Simulation summary

1. YPd3Bi3 [P63mc]: r2SCAN+rVV10 density 10.63 g/cm³, energy above competing phases 127 meV/atom, cohesive energy 4.12 eV/atom, states at Fermi level 0.44 per eV per atom
2. CuSn2As2 [R-3m]: rev-vdW-DF2 density 6.55 g/cm³, energy above competing phases 105 meV/atom, states at Fermi level 0.40 per eV per atom
3. GaSn2O3(BO3) [P-1]: r2SCAN+rVV10 density 5.94 g/cm³, cohesive energy 5.39 eV/atom
4. Ca2TiF6 [P-3m1]: DFT-r2SCAN density 3.52 g/cm³, energy above competing phases 28 meV/atom, cohesive energy 5.46 eV/atom